| compound | symmetry | case | method | remark | electron affinity χ [eV] | expt. |
|---|---|---|---|---|---|---|
| antimony(III) sulfide | P-1, No. 2 | ultrathin sheet, thickness 1 layer | HSE12s | - | 3.03 | - |
| YCuSi | P6_3/mmc, No. 194 | (11-20) facet, slab thickness = 4.1 Å | DFT-r2SCAN | - | 3.54 | - |
| HgZn4Te5 | R3m, No. 160 | (11-20) facet, slab thickness = 6.5 Å | DFT-PBEsol | - | 3.72 | - |
| NiGeO3 | R-3 | (0001) surface, 13.6 Å film | DFT-r2SCAN | - | 3.47 | - |
| Pb2SeTe | I4_1/amd, No. 141 | (100) facet, slab thickness = 9.4 Å | DFT-r2SCAN | - | 3.68 | - |
| InGa4NAs4 | Cm | (010) surface, 7.8 Å film | r²SCAN+D3(BJ)-ATM | - | 3.85 | - |
| Ba2CdZnO2S2 | P3m1 | (11-20) surface, 6.1 Å film | DFT-HSE06 | - | 1.94 | - |
| Sc2BiSbTe6 | Pm, No. 6 | ultrathin sheet, thickness 1 layer | DFT-HSE06 | doubtful | 4.56 | - |
| alpha-cristobalite silicon(IV) oxide | - | (101) facet, slab thickness = 8.2 Å | DFT-r2SCAN | - | 2.80 | SiO2 (phase not stated): electron affinity 0.9 eV |
| Mg6InBi5 | P-1, No. 2 | (010) facet, slab thickness = 13.1 Å | DFT-r2SCAN | - | 4.06 | - |
| Ga4AlAs5 | Cm | (010) surface, 6.0 Å film | HSE06@PBE | - | 4.56 | - |
| Ba2AgAuAs2 | P-6m2 | (11-20) surface, 9.1 Å film | DFT (LDA) | - | 3.28 | - |
| Ag2GeS3 | Imm2, No. 44 | (010) facet, slab thickness = 11.6 Å | DFT-HSE06 | - | 4.59 | - |
| Cs2AgRhF6 | Fm-3m | (110) surface, 12.4 Å film | DFT-HSE06 | - | 3.36 | - |
| Na4LiI5 | Immm, No. 71 | (100) facet, slab thickness = 8.9 Å | DFT-r2SCAN | - | 1.91 | - |
| BiAlO3 | - | (100) film, about 8 Å thick (on the ordered crystal's own axes), with La for the outermost Bi | DFT-PBEsol | - | 2.86 | - |